Computed values

Compound  System  Functional  Remark  Result
(101)-oriented alpha-cristobalite SiO2 with 4.9 Q3 Si-OH surface sites per nm²  band of the O-H stretch of OH bonded to Si (one mode per cell) at the reacting site after the step O-HfCl3* + NH3 → O-HfCl2(NH2)* + HCl (earlier: HfCl4 binds at O-H and loses Cl as HCl), cell area 1.6 nm²  r²SCAN+rVV10  the product may have lower forms  mean length of the stretching bonds 0.961 Å; Cartesian force constant between the bond's two atoms (along the bond) 50.1 eV/Å²
clean Si(111)-2×2 with adatoms  band of the Si-Si stretch of SiH3 bonded to Si (mixed with the Si-Si stretch of SiH2 bonded to two Si; motion of the slab's own bonds; one mode per cell) at the reacting site after the step Si2H6(g) → Si2H5* + H* (at an adatom and the nearest rest atom (bare Si and bare Si)), cell area 1.5 nm²  DFT-PBEsol  the product may have lower forms  mean length of the stretching bonds 2.341 Å
β-Si3N4(0001) with 6.0 Cl and 6.0 NH per nm²  band of the N-H stretch of weakly hydrogen-bonded NH bonded to two Si (9 modes per cell), cell area 1.5 nm²  rev-vdW-DF2  -  mean length of the stretching bonds 1.023 Å